Simulation summary

Mn2FeRh3 [P4/mmm] / r2SCAN meta-GGA / Mn 3d electron count per atom (filled states): 5.5 / band center ε_3d − E$_{F}$ of occupied Mn states: -2.52 eV / Fe 3d electron count per atom (filled states): 6.4 / band center ε_3d − E$_{F}$ of occupied Fe states: -3.82 eV / Rh 4d electron count per atom (filled states): 8.4 / band center ε_4d − E$_{F}$ of occupied Rh states: -2.58 eV
BaPu(AsO4)2 [C2/m] / r2SCAN meta-GGA / hole mass 7° off the bc-plane normal: 3.9 m_0 / effective hole mass along a direction tilted 7° from the c axis: 10 m_0 / hole effective mass along b: 13 m_0
AcCl$_{4}$La$_{3}$O$_{4}$ [#25] / r2SCAN shifted to the HSE06 gap / direct absorption onset at α = 1 μm⁻¹: 6.50 eV / theoretical energy difference ΔE (absorption onset minus band gap): 0.77 eV / direct absorption onset at α = 10 μm⁻¹: 6.71 eV / direct absorption coefficient at 589 nm: 0.00 per μm / ideal solar cell efficiency for a 0.5 μm thick absorber with direct absorption only: 0.0 %
NiRu2Pt [Pmm2] / r2SCAN meta-GGA / (ρλ)_max (worst transport axis): 11.9 ×10⁻¹⁶ Ω m²
Ag$_{3}$F$_{7}$Zn$_{2}$ [#139] / r2SCAN shifted to the HSE06 gap / long-wavelength refractive index: 1.65 / optical dielectric constant: 2.74 / refractive index n (λ = 589 nm): 1.68 / long-wavelength Δn: 0.002 / birefringence at 589 nm: 0.003 / ν$_{d}$: 44
KNaMn2Cl6 [C2/c] / r2SCAN+U+rVV10 / effective hole mass along a direction 19° from the a axis: 10 m_0 / hole effective mass along b: 26 m_0 / hole effective mass at 19° from the normal to the ab plane: 33 m_0
CuMn$_{4}$Zr$_{5}$ [#123] / r2SCAN meta-GGA / Zr-4d N(E$_{F}$) per eV per Zr atom: 0.84 / Mn-3d N(E$_{F}$) per eV per Mn atom: 0.44 / Cu-3d N(E$_{F}$) per eV per Cu atom: 0.11
SrNiZn [C2/m] / r2SCAN meta-GGA / unscreened free-carrier plasma energy ħω_p: 3.99 eV / minimum principal-axis bare plasma energy ħω_p,min: 2.85 eV / ħω of the lowest plasmon: 6.07 eV / localised surface plasmon Q factor (−ε$_{1}$/ε$_{2}$) for 633 nm light: 0.19 / solar-weighted absorptance of an optically thick sample: 41 % / daylight transmittance of a 10 nm film: 29 %
BaLaIr [R-3m] / r2SCAN+rVV10 / unscreened free-carrier plasma energy ħω_p: 2.63 eV / minimum principal-axis bare plasma energy ħω_p,min: 2.33 eV / ħω of the lowest plasmon: 10.55 eV / solar-weighted absorptance of an optically thick sample: 54 % / daylight transmittance of a 10 nm film: 43 % / width of the hyperbolic frequency range: 0.00 eV
WIrP [Pnma] / r2SCAN meta-GGA / DOS(E$_{F}$): 0.14 per eV per atom
Fe$_{8}$LaSi$_{5}$ [#140] / r2SCAN meta-GGA / net magnetization: 1.33 μB/atom
Ba$_{2}$GeInPd$_{4}$ [#164] / r2SCAN meta-GGA / theoretical band gap E$_{g}$: 0.00 eV